Simulation summary

## ordered CsCaP<sub>0.5</sub>As<sub>0.5</sub> (P4mm)
DFT-r2SCAN results
remark: doubtful
directional harmonic mean hole mass ⟨1/m<sub>h</sub>*⟩⁻¹: 1.204 m_0

## K<sub>4</sub>RbCsCl<sub>6</sub> (C2/m)
BEEF-vdW results
remark: doubtful
directional harmonic mean hole mass ⟨1/m<sub>h</sub>*⟩⁻¹: 1.959 m_0

## ordered Sn<sub>0.25</sub>Ge<sub>0.75</sub>O<sub>2</sub> (C2/m)
GLLB-SC results
directional harmonic mean hole mass ⟨1/m<sub>h</sub>*⟩⁻¹: 1.456 m_0

## C<sub>7</sub>H<sub>3</sub>AtN<sub>4</sub> (P2<sub>1</sub>), external pressure of 1.5 GPa
r²SCAN+D4 results
directional harmonic mean hole mass ⟨1/m<sub>h</sub>*⟩⁻¹: 1.059 m_0